| formula | space group | theory | result |
|---|---|---|---|
| lanthanum lutetium oxide | P-6m2, No. 187 | PBEsol | elastic stiffness constant C13 52.81 GPa; elastic stiffness constant C33 333.6 GPa; elastic stiffness constant C44 31.52 GPa; VRH Poisson's ratio 0.341; speed of sound (longitudinal, polycrystalline) 5.151 km s⁻¹; transverse elastic wave velocity in the polycrystal 2.531 km s⁻¹ |
| MgHg3S4 | I-42m, No. 121 | PBEsol | elastic stiffness constant C13 53.38 GPa; elastic stiffness constant C33 70.82 GPa; elastic stiffness constant C44 24.26 GPa; VRH Poisson's ratio 0.376; speed of sound (longitudinal, polycrystalline) 3.560 km s⁻¹; transverse elastic wave velocity in the polycrystal 1.590 km s⁻¹ |
| Al2AsSb | P3m1 | LDA | elastic stiffness constant C13 32.70 GPa; elastic stiffness constant C33 134.0 GPa; elastic stiffness constant C44 26.89 GPa; VRH Poisson's ratio 0.277; Vickers hardness (empirical model) 5.078 GPa; speed of sound (longitudinal, polycrystalline) 5.147 km s⁻¹ |
| YPt2Cu | P4/mmm, No. 123 | PBEsol | elastic stiffness constant C13 126.8 GPa; elastic stiffness constant C33 260.0 GPa; elastic stiffness constant C44 67.71 GPa; direction-averaged ωp 3.689 eV; ab-plane unscreened plasma frequency 3.551 eV; c-axis Drude plasma frequency 3.952 eV |
| BeOsGe | I4mm, No. 107 | N12 | elastic stiffness constant C13 128.5 GPa; elastic stiffness constant C33 451.8 GPa; elastic stiffness constant C44 198.5 GPa; VRH Poisson's ratio 0.202; speed of sound (longitudinal, polycrystalline) 6.070 km s⁻¹; transverse elastic wave velocity in the polycrystal 3.709 km s⁻¹ |
| BaTa2S6 | P-31m, No. 162 | HSE12s | elastic stiffness constant C13 27.23 GPa; elastic stiffness constant C33 36.65 GPa; elastic stiffness constant C44 12.22 GPa; VRH Poisson's ratio 0.354; speed of sound (longitudinal, polycrystalline) 3.534 km s⁻¹; transverse elastic wave velocity in the polycrystal 1.681 km s⁻¹ |
| AlB | R-3m, No. 166 | r2SCAN | elastic stiffness constant C13 53.18 GPa; elastic stiffness constant C33 260.4 GPa; elastic stiffness constant C44 51.38 GPa; VRH Poisson's ratio 0.233; speed of sound (longitudinal, polycrystalline) 9.674 km s⁻¹; transverse elastic wave velocity in the polycrystal 5.705 km s⁻¹ |
| HgMg2S2Se | R3m, No. 160 | HISS+SOC | elastic stiffness constant C13 41.03 GPa; elastic stiffness constant C33 91.47 GPa; elastic stiffness constant C44 17.10 GPa; VRH Poisson's ratio 0.351; speed of sound (longitudinal, polycrystalline) 4.368 km s⁻¹; transverse elastic wave velocity in the polycrystal 2.090 km s⁻¹ |